Calculated properties

YScSe3(100) surface in No. 62 by r2SCAN => surface energy 0.73 J/m²
Ti3Sn in Pm-3n, (221) surface by r2SCAN => surface energy 1.84 J/m²
Hf2TaB6(11-21) surface in No. 191 by r2SCAN => surface energy 2.49 J/m²
BaAuGa(100) surface in No. 198 by r2SCAN => surface energy 0.77 J/m²
Rb2SnAs2(100) surface in No. 72 by r2SCAN+rVV10 => surface energy 0.34 J/m²
TaGe(201) surface in No. 198 by PBEsol => surface energy 2.19 J/m²
KSmB12(211) surface in No. 225 by r2SCAN => surface energy 2.31 J/m²
NiPdGe2 in P21/m, (011) surface, no spin by r2SCAN => surface energy 1.15 J/m²
Ba2Ir3O8(31-1) surface in No. 12 by r2SCAN => surface energy 0.92 J/m²
YAlGe in Cmcm, (001) surface by r2SCAN => surface energy 1.15 J/m²
Ge3Te4 in R-3m, (0001) surface by r2SCAN+D4 => surface energy 0.15 J/m²
Cu2Sb-type MnAlGe(110) surface in No. 129 by r2SCAN => surface energy 1.27 J/m²
ScMo(001) surface in No. 129 by r2SCAN => surface energy 0.82 J/m²
1T-GeTe2 in P-3m1, (11-21) surface by r2SCAN+rVV10 => surface energy 0.22 J/m²
HfAu(211) surface in No. 123 by r2SCAN => surface energy 1.63 J/m²
BiMn2O6(10-11) surface in No. 162 by r2SCAN => surface energy 0.77 J/m²